Calculated properties

Task: estimate the r2SCAN+rVV10 result for Mn2TaTe6 (C2/m, #12).
Answer: G-modulus 16.7 GPa, Young's modulus 42.9 GPa, Poisson's ratio σ 0.28, volumetric mass density 7.16 g/cm3, bulk modulus −V(∂P/∂V) 31.4 GPa and A^U 1.5

Task: estimate the r2SCAN shifted to the HSE06 gap with spin–orbit coupling result for SrPbCl4 (I41/amd, #141).
Answer: photon energy at which the direct absorption coefficient reaches 1 μm⁻¹ 4.55 eV, theoretical onset energy in excess of the band gap Eg 0.29 eV, photon energy at which the direct absorption coefficient reaches 10 μm⁻¹ 4.65 eV, direct absorption coefficient at 589 nm 0.00 per μm and ideal solar conversion efficiency of a 0.5 micron thick PV cell without phonon-assisted absorption 0.0 %

Q: What does r²SCAN give for the 193Ir Mössbauer spectrum of SrIr6SiAs3 (P-6m2)?
A: The site-averaged isomer shift δIS (rel. to Ir metal) is -1.31 mm/s.

Task: estimate the r²SCAN result for Cs2KPdF6 (I4/mmm).
Answer: bulk modulus K 38 GPa

Q: What does r2SCAN+rVV10 give for CsK(OH)I (P21/m, #11)?
A: The n(H 1s) per atom summed over filled states is 0.3, the occupied H 1s band center relative to the valence band maximum is -4.05 eV, the n(I 5p) per atom summed over filled states is 5.7 and the occupied I 5p band center relative to the valence band maximum is -0.95 eV.

Q: What does r²SCAN give for Zr2Pd2AlBi (I-42d, #122)?
A: The n(Bi 6s) per atom summed over filled states is 1.6, the occupied Bi 6s band center relative to the valence band maximum is -11.56 eV, the n(Bi 6p) per atom summed over filled states is 3.6 and the occupied Bi 6p band center relative to the valence band maximum is -3.10 eV.

Q: What does r²SCAN give for NiRh3 (Pmmm)?
A: The E_f is 0.04 eV per atom.

Q: What does r²SCAN give for La6ZnAl3 (P21/m, #11)?
A: The bulk modulus K is 39 GPa.

Task: estimate the r²SCAN result for Pu2AsO2 (P-3m1, #164).
Answer: n(Pu 6d) per atom summed over filled states 1.7, occupied Pu 6d band center relative to the Fermi level -4.26 eV, n(Pu 5f) per atom summed over filled states 5.1, occupied Pu 5f band center relative to the Fermi level -1.46 eV, n(As 4s) per atom summed over filled states 1.4 and occupied As 4s band center relative to the Fermi level -10.13 eV

Q: What does r²SCAN give for Zr4CuC2N (R-3m, #166)?
A: The average partial charge on zirconium by Bader partitioning is 1.85 e, the average partial charge on copper by Bader partitioning is -1.25 e, the average partial charge on carbon by Bader partitioning is -2.12 e and the average partial charge on nitrogen by Bader partitioning is -1.90 e.

Q: What does r2SCAN+rVV10 give for La5Sb2AsN (P4/mmm, #123)?
A: The DOS at EF with SOC is 0.70 per eV per atom.

Q: What does r²SCAN give for CsKMo3O10 (P-1)?
A: The slope of Eg versus pressure is -6.1 meV/GPa, the theoretical dE_g/d ln V is 0.11 eV, the theoretical logarithmic volume derivative of the minimum direct bandgap is 0.27 eV and the bulk modulus −V(∂P/∂V) is 18.6 GPa.